Calculated properties

[MACE-MPA-0 (machine-learned potential)] VWZn (P3m1, #156): formation energy = 0.1 eV per atom
[hybrid DFT (HSE06)] Pb4CdSe2Te3 (R3m, #160) (remark: doubtful: it includes the strain energy of another functional's geometry): formation energy = -0.4 eV per atom
[rVV10] AsSeF (P21, #4): formation energy = -1.0 eV per atom
[DFT (PBEsol)] CuInW2S8 (C2/c, #15): formation energy = -0.4 eV per atom
[MACE-MPA-0 (machine-learned potential)] HfZrCo2B6 (C2/m, #12): formation energy = -0.7 eV per atom
[DFT (r2SCAN)] HfInSe2 (R-3m, #166): formation energy = -1.1 eV per atom
[DFT (PBEsol)] Cs2CeI6 (Fm-3m, #225): formation energy = -1.6 eV per atom
[DFT (PBEsol)] Fe2Co7Pd3 (Cm, #8): formation energy = 0.1 eV per atom
[MACE-MPA-0 (machine-learned potential)] MnCo2Pt9 (P4/mmm): formation energy = -0.2 eV per atom
[MACE-MPA-0 (machine-learned potential)] BaCa3Rh6Cu2 (R3m, #160): formation energy = -0.3 eV per atom
[SOGGA] Ag2CdGeSe3Te (Cm, #8): formation energy = -0.2 eV per atom
[PET-OMAD-S (machine-learned potential)] Cd3Zn5S4Se4 (P3m1, #156): formation energy = -0.7 eV per atom
[DFT (r2SCAN)] SnSi5Ge6 (P3m1, #156): formation energy = 0.1 eV per atom
[OFR2] TiCr2VC2 (P63/mmc, #194) (remark: doubtful: it includes the strain energy of another functional's geometry): formation energy = -0.3 eV per atom
[PET-OMat-S (machine-learned potential)] SrNbB4 (P6/mmm, #191): formation energy = -0.4 eV per atom
[DFT (PBEsol)] Ta3Au3Zn3Al2Ga (P-1): formation energy = -0.2 eV per atom
[RPA@r2SCAN] TiGeO4 (C2/m), C2/m order with 25% unlike pairs: formation energy = -2.5 eV per atom
[hybrid DFT (HSE06)] TiCoAl2 (P4/mmm, #123) (remark: doubtful: it includes the strain energy of another functional's geometry): formation energy = -0.4 eV per atom
[DFT (r2SCAN)] Ce2STeH2 (P-3m1, #164): formation energy = -1.5 eV per atom
[PET-OMat-S (machine-learned potential)] NpN (neptunium nitride) (P63/mmc, #194): formation energy = -0.9 eV per atom [lab value: NpN (Fm-3m): formation enthalpy -305 kJ/mol (298.15 K, assessed value, from vaporisation data near 2000 K, vapour pressure measurements)]
[DFT (r2SCAN)] CaNiSi2 (Cmmm, #65): formation energy = -0.6 eV per atom
[DFT (PBEsol)] In2S (indium(I) sulfide) (C2/m, #12): formation energy = -0.3 eV per atom
[DFT (r2SCAN)] A15 Ta3Sn: formation energy = -0.1 eV per atom
[DFT (r2SCAN)] NbRh3B (Pm-3m, #221): formation energy = -0.3 eV per atom
[MACE-MPA-0 (machine-learned potential)] Pt2GaSi (P21/m, #11): formation energy = -0.7 eV per atom
[DFT (r2SCAN)] ZrHfGa4 (P6/mmm, #191): formation energy = -0.5 eV per atom
[DFT (r2SCAN)] Pb2STe (R-3m, #166), R-3m chemical order, 38% hetero-pairs: formation energy = -0.6 eV per atom
[DFT (PBEsol)] cadmoindite (In2CdS4): formation energy = -0.6 eV per atom
[BEEF-vdW] Y4Si5Ge (C2/m, #12) (remark: doubtful: it includes the strain energy of another functional's geometry): formation energy = -0.7 eV per atom
[OFR2] RhSbTe (Pmn21, #31) (remark: doubtful: it includes the strain energy of another functional's geometry): formation energy = -0.5 eV per atom
[SevenNet-l3i5 (machine-learned potential)] TiCo3Ni5 (Imm2, #44): formation energy = -0.2 eV per atom
[hybrid DFT (HSE06)] Ta2W3Mo2 (R-3m, #166): formation energy = -0.1 eV per atom